ordered BaLaTe1.5S0.5 in #8 by DFT (r2SCAN) -> crystallographic density Dx 5.615 g/cm3, avg. NN distance rNN 3.169 angstrom, a 15.74 angstrom, b-axis lattice constant 4.601 angstrom, lattice constant c 8.022 angstrom, interaxial angle β in the conventional cell 99.94 deg
YGaSe3 in #160 by HSE06+D3(BJ) (remark: doubtful: it includes the strain energy of another functional's geometry) -> formation energy from the elements -1.39 eV per atom